With r2SCAN, we obtain for CuNi₅O₈ (space group R3̄m) a maximum local spin moment of 1.750 Bohr magnetons.
With WC, we obtain for wurtzite LiF (+1% biaxial strain in the (11-20) plane) an E_strain of 0.121 meV atom⁻¹ and a mean in-plane normal stress in the tension-positive convention of 0.628 GPa.
With PBE, we obtain for Mn₅NiSb₅As₄ (space group P4/n) a maximum local spin moment of 3.090 Bohr magnetons.
With LDA, we obtain for Pb₂STe (space group P4/mmm) a calculated Eg of 0.17 eV.
With PBE+D3(BJ), we obtain for In₈As₅Sb₃ (space group Pm) (remark: doubtful: it includes the strain energy of another functional's geometry) a formation energy of -0.10 eV atom⁻¹.
With PBE, we obtain for ZrSi₄C₅ (space group R3m) (on the lattice of GeSi4C5) (remark: without LO-TO splitting) a highest optical phonon frequency at Γ of 974 cm^-1.
With GW (G0W0@PBE), we obtain for Al₂SeS (space group P6̄m2) (+2.4% biaxial strain in the (0001) plane) a calculated Eg of 1.99 eV.
With HSE06, we obtain for ScCu₂GaO₄ (space group P3̄m1) (-0.8% uniaxial strain along [0001]) a calculated minimum direct energy gap of 3.676 eV.
With PBE, we obtain for PbSrTi₂O₆ (space group P4mm) a formation energy of -2.74 eV atom⁻¹.
With PBE, we obtain for HfNb3N4 (space group Imm2) (+1% biaxial strain in the (100) plane) a cell volume per atom of 11.1 Å^3/atom.
With PBE+D3(BJ), we obtain for Sn₃GeS₈ (space group P2/m) a volumetric mass density of 4.358 g/cm3, a mean nearest-neighbour distance of 2.513 Å, an a of 8.495 Å, a b of 3.606 Å, a c of 8.547 Å and a lattice angle β of the conventional cell of 94.26 deg.
Calculations on ZnCdSn2O6 (space group Cm) (-2.25% uniaxial strain along [001], other dimensions held) with PBE yield a mean nearest-neighbour distance of 2.047 Å, a d_min(Cd–first shell) of 2.125 Å and a distance from Cd to its farthest first-shell neighbor of 2.347 Å.
With r2SCAN, we obtain for RbFeCl₃ (space group P6₃/mmc) (+2% biaxial strain in the (0001) plane, other dimensions held) a magnetic moment of 0.80 Bohr magnetons per atom.
Calculations on Rb₂NiAs₂O₇ (space group P2₁2₁2) with PBE+U yield a cell volume per atom of 18.2 Å^3/atom.
Calculations on BaZrS₃ (space group P3m1) with optB88-vdW (remark: without LO-TO splitting) yield a highest optical phonon frequency at Γ of 370 cm^-1.
With PET-OMAD-S (machine-learned potential), we obtain for GeBi₂SeTe₃ (space group Imm2) a cell volume per atom of 31.6 Å^3/atom.
With PBE+D3, we obtain for CdZn₄Se₅ (space group I4̄m2) an effective mass of electrons of 0.08 m₀.
With PBE, we obtain for Fe9Pt2Pd (space group P4/mmm) a cell volume per atom of 13.0 Å^3/atom.
With WC, we obtain for WC₂SiO₈ (space group Pm) (remark: doubtful: a missing or small moment may come from starting with too little spin, or none) a density of states N(E) averaged over approximately EF ± 0.4 eV of 0.180 states/eV per atom.
With MACE-MPA-0 (machine-learned potential), we obtain for Sn5Si9 (space group R3m) a formation energy of 0.15 eV atom⁻¹.
Calculations on Fe2NiB3 (space group Cmcm) with MACE-MPA-0 (machine-learned potential) yield a bulk modulus B0 of 235 GPa.
Calculations on Ge₃Si₃N₈ (space group R3) with HSE06@PBE yield a calculated Eg of 4.44 eV.
Calculations on K₂CuF₄ (space group C2/m) with optB88-vdW yield a magnetic moment of 0.14 Bohr magnetons per atom.
With PBEsol, we obtain for GaBAsSb (space group Immm) a formation energy of 0.73 eV atom⁻¹.
Calculations on GeTiO₄ (space group P4̄2₁m) (-1.6% biaxial strain in the (001) plane) with PBE yield a cell volume per atom of 10.0 Å^3/atom.
With PBE, we obtain for Cd₂AsCl (space group P3m1) (-1.2% biaxial strain in the (0001) plane) a cell volume per atom of 30.7 Å^3/atom.
With SevenNet-0+D3(BJ) (machine-learned potential), we obtain for Ba₃ZrSn₂O₉ (space group P3̄m1) an arithmetic mean of the Voigt and Reuss shear moduli of 86.32 GPa, an isotropic Young's modulus in the Voigt–Reuss–Hill (VRH) scheme of 216.7 GPa, a C11 of 261.0 GPa, a C12 of 89.48 GPa, a C13 of 92.04 GPa and a C33 of 258.8 GPa.
With PBE, we obtain for Lu₂Co₃Si₅ (space group C2/c) a formation energy of -0.76 eV atom⁻¹.
With PBE, we obtain for CsLiZnF₄ (space group P4/mmm) (at 6 GPa) a calculated minimum direct energy gap of 5.406 eV.
Calculations on MgCdS2 (space group P3m1) with GLLB-SC yield a calculated Eg of 3.79 eV.
With MS2, we obtain for gamma-HMnO₂ (space group P2₁/c) (at 8 GPa) a calculated minimum direct energy gap of 1.431 eV.
Calculations on ZrTi2VSi4 (space group Pmm2) with PBEsol yield a lowest zone-center optical phonon frequency (negative if imaginary) of 93.10 cm^-1.